DFT results

Task: estimate the r²SCAN result for the (0001) surface of hexagonal SnHf3N2 (P63/mmc).
Answer: surface energy γ 1.61 J/m2

Q: What does LDA give for the (111) surface of YPdPt2 (P4/mmm)?
A: The surface energy γ is 1.90 J/m2.

Q: What does r2SCAN+rVV10 give for the (01-15) surface of rhombohedral GaBeAsTe (R3m) (remark: may be polar)?
A: The surface energy γ is 0.94 J/m2.

Q: What does r²SCAN give for the (10-10) surface of trigonal GaInCu2O4 (P-3m1)?
A: The surface energy γ is 0.68 J/m2.

Q: What does r2SCAN+rVV10 give for the (100) surface of tetragonal BiPt2Ba4 (I-42d)?
A: The surface energy γ is 0.47 J/m2.

Q: What does r²SCAN give for the (103) surface of tetragonal RhAcSi3 (I4mm)?
A: The surface energy γ is 1.30 J/m2.

Q: What does r²SCAN give for the (100) surface of monoclinic Mg2KCs11Ge16 (P21)?
A: The surface energy γ is 0.21 J/m2.

Task: estimate the r²SCAN result for the (001) surface of tetragonal Ga6PtK (P4/nmm) (alternate slab termination).
Answer: surface energy γ 0.79 J/m2

Task: estimate the r2SCAN+rVV10 result for the (111) surface of orthorhombic InZnY3CaSe8 (Pmn21).
Answer: surface energy γ 0.64 J/m2

Task: estimate the r²SCAN result for the (11-1) surface of monoclinic ordered Mg0.25Zn0.75O (Cm).
Answer: surface energy γ 1.21 J/m2

Task: estimate the r²SCAN result for the (100) surface of tetragonal Sn4Ra9O17 (I-4).
Answer: surface energy γ 0.76 J/m2

Q: What does r²SCAN give for the (110) surface of monoclinic TlCd2O5B (P2/m) (remark: may be polar)?
A: The surface energy γ is 0.97 J/m2.

Q: What does r²SCAN give for the (10-14) surface of rhombohedral ZnMgTeSe (R3m)?
A: The surface energy γ is 0.58 J/m2.

Task: estimate the r²SCAN result for the (101) surface of monoclinic Al8Ba2S13 (Pm).
Answer: surface energy γ 0.47 J/m2

Task: estimate the r2SCAN+D4 result for the (11-20) surface of rhombohedral MoSiN3H (R3m).
Answer: surface energy γ 3.11 J/m2

Q: What does r2SCAN+rVV10 give for the (20-1) surface of Y2Bi2O (C2/m)?
A: The surface energy γ is 0.64 J/m2.